With r2SCAN on r2SCAN+rVV10 geometries, we obtain for the reaction Si-O + HBr → Si-Br + H-O of one molecule with one Si-O bond in amorphous SiO2 (at one 1.61 Å bond picked as typical, with the attacked Si bonded to 4 O, and the leaving O to 2 Si at an angle of 158° to the bond) (remark: not checked against measurements; a learned potential made the glass) an initial-state energy (molecule next to the bond) referenced to the free gas and the bare glass of -0.01 eV.
Calculations on the aqueous cleavage of the Si-N bond of Si(OH)2-NH in the ring Si(OH)2NH(SiH2NH) (a cluster model of silicon nitride) by F⁻ (3 further explicit waters, etchant at 1 mol/L, associative path) with ωB97M-V/SMD//B3LYP-D4 (remark: this method missed its lab check) yield an electronic energy ΔE of the prereaction complex referenced to the free reactants of -53.0 kJ mol⁻¹, an electronic energy change from the separated reactants to the first transition state (forming the Si-F bond) of -37.3 kJ mol⁻¹, a ΔE_elec of the intermediate (adduct) vs. separated reactants of -66.4 kJ mol⁻¹, a ΔE‡_elec (separated reactants → TS2, Si–N bond rupture, 2 × H transfer) of -53.7 kJ mol⁻¹ and an electronic energy of the product complex relative to the isolated reactants of -143.0 kJ mol⁻¹.
With ωB97M-V//ωB97X-D3(BJ), we obtain for gaseous Nb(O)H2⁻ (anion of: dihydridooxoniobium) a ground-state multiplicity of 3.
Calculations on a 4-atom Pt cluster on bare Ti-terminated TiN(111) (lowest form found, unreacted with the surface) with r2SCAN+rVV10 (remark: this method missed its lab check; a larger cell may hold a lower, longer shape; the slab's magnetism may be an artefact) yield an Eb = [n E_adatom/slab − E_cluster/slab − (n − 1) E_slab]/n of 0.14 eV, a ΔE per atom relative to bulk metal of -1.16 eV, an average binding energy per atom of the supported cluster, free-atom reference (positive = bound) of 7.27 eV and a fragmentation energy into adsorbed clusters of 2 and 2 atoms of 0.37 eV.
With CCSD(T)//PBE0-D3(BJ), we obtain for the gas-phase reaction ZrCl4 + H2S → ZrCl3(SH) + HCl (remark: not checked against measurements) a 298 K reaction enthalpy of 63.4 kJ mol⁻¹.
With DD-PBE0, we obtain for the Cl_O defect in a-In-Ga-Zn-O with a cation ratio of In:Ga:Zn = 1:3:2 (at an O site originally bonded to Ga at 1.89 Å, Zn at 1.99 Å, Zn at 1.99 Å, Zn at 2.00 Å) (remark: a learned potential made the glass; not checked against measurements; one site in one model; the ion has left its site, so it's more like an interstitial near a neutral vacancy; includes a lasting rearrangement of the glass) a (1+/1-) CTL below the CBM of -0.27 eV.
Calculations on a 3-layer-thick MoSe₂ nanosheet in AbA/BcB/CaC registry (sites lettered from the bottom, anions in capitals, doped by two symmetric gates, carriers at 300 K, atoms held fixed) with rev-vdW-DF2 with spin-orbit coupling (remark: not checked against measurements; rough if the carriers fill a light pocket) yield a Fermi level measured upward from the valence band edge for a 2D hole concentration of 3×10¹³ cm⁻² of -60 meV, a Fermi level measured upward from the valence band edge for a 2D hole concentration of 1×10¹³ cm⁻² of -7 meV, a Fermi level measured upward from the valence band edge for a 2D hole concentration of 0.3×10¹³ cm⁻² of 33 meV, a Fermi level (CBM set to zero) when doped with 0.3×10¹³ electrons per square centimetre of -62 meV, a Fermi level (CBM set to zero) when doped with 1×10¹³ electrons per square centimetre of -28 meV and a Fermi level (CBM set to zero) when doped with 3×10¹³ electrons per square centimetre of 7 meV.
With ωB97X-D3(BJ), we obtain for the ligand-exchange reaction TiI₄ + Al(N(CH₃)₂)3 → Ti(N(CH₃)₂)I3 + Al(N(CH₃)₂)2I in the gas phase a transition-state entropy at 298 K and 1 bar (relative to the separated reactants, singlet path) of -179.3 J/(mol K) and a zero-point contribution to the transition-state enthalpy (relative to the separated reactants, singlet path) of 2.0 kJ/mol.
Calculations on one added water molecule (whole or as two hydroxyls) in amorphous Ga-Zn oxide (Ga:Zn = 1:1) (at a site beside a void where it rests at charge 0 as two hydroxyls, with O bonded to Zn at 2.10 Å, Zn at 2.16 Å, Ga at 2.16 Å, and O bonded to Ga at 1.88 Å, Zn at 2.17 Å, Zn at 2.44 Å) with HISS (remark: a learned potential made the glass; not checked against measurements, and a related check on crystals missed; one site in one model) yield an E_2OH − E_molecule of -0.32 eV.
With LDA, we obtain for antipolar orthorhombic (Pbca) HfO2 with Al on 6.25% of the cation sites and compensating vacancies on 1.56% of the O sites, with the dopants filling adjacent cation planes in turn, normal to the polar phase's b axis (stress-free, Hf30Al2O63 cell) (remark: not checked against measurements) a calculated E_gap (counting any defect levels) of 3.79 eV.
With r²SCAN, we obtain for a Si vacancy paired with a Si vacancy in zinc-blende SiGe [F-43m, cubic] (an ordered alloy, net spin 1 μB at charge +1 and 0 μB at charge 0) (remark: the same atoms are lower as another defect; it has rearranged away from the named sites; the spin is unsure; may be a broken-symmetry spin state; one charge would lose its carrier to a band; from an extrapolated curve; such barriers missed their lab check, and real ones can be far lower) a hole capture barrier Eb (classical, CCD, initial charge state q = 0) of 0.05 eV.
Calculations on polar orthorhombic HfO₂ (space group 29) with a cation-site Ce fraction of 6.25% ((111) film at +3% biaxial strain, one quasi-random Hf30Ce2O64 cell) with LDA (remark: not checked against measurements) yield an εr^S (static, mean) of 26.6, a static dielectric constant normal to the film at fixed strain of 24.5, a direction-averaged optical permittivity of 5.32, a static relative permittivity εr along the long axis a at constant strain of 22.1, a strain-clamped static dielectric constant εbb of 29.3 and an εc at fixed strain (static, polar axis) of 28.4.